Calculated properties

| crystal | symmetry | theory | volume per atom [Å³ per atom] |
|---|---|---|---|
| TlBiSe₂ | R3m | PBEsol | 29.1 |
| ordered Zn₂PbSe₂Te₀.₅S₀.₅ | Cm | PBEsol | 26.9 |